DFT results

dielectric-dependent PBE0 predicts that a-Al₀.₅Ca₀.₅O₀.₉₁N₀.₂₃ on top of Si₃Ge (remark: a learned potential made the glass; this method failed its lab check) has a calculated electronic band gap of the insulating layer of 4.317 eV.
dielectric-dependent PBE0 gives a-Hf₀.₉Ca₀.₁O₁.₁₆N₀.₅ on top of 4H-SiC (remark: a learned potential made the glass) a calculated electronic band gap of the insulating layer of 4.238 eV.
dielectric-dependent PBE0 gives a-Si₀.₈Al₀.₂O₀.₄₂N₀.₉₉ on top of gallium nitride (remark: a learned potential made the glass) a calculated electronic band gap of the insulating layer of 5.499 eV.
dielectric-dependent PBE0 gives amorphous Zn0.9Si0.1O1.1 on GaN (remark: a learned potential made the glass) a calculated electronic band gap of the insulating layer of 3.747 eV.
dielectric-dependent PBE0 predicts that amorphous Zr0.7Er0.3O1.85 on 4H-SiC (remark: a learned potential made the glass; 4f levels left out) has a calculated electronic band gap of the insulating layer of 5.775 eV.
dielectric-dependent PBE0 predicts that a-Ca₀.₇Nb₀.₃O₁.₄₅ on top of InGaP₂ (remark: a learned potential made the glass; this method failed its lab check) has a calculated electronic band gap of the insulating layer of 5.904 eV.
dielectric-dependent PBE0 gives a-Hf₀.₈Sc₀.₂O₁.₉ on top of tungsten diselenide monolayer (remark: a learned potential made the glass; this method failed its lab check) a calculated electronic band gap of the insulating layer of 6.232 eV.
dielectric-dependent PBE0 gives amorphous Nb0.9Sc0.1O2.4 on 4H-SiC (remark: a learned potential made the glass) a calculated electronic band gap of the insulating layer of 5.427 eV.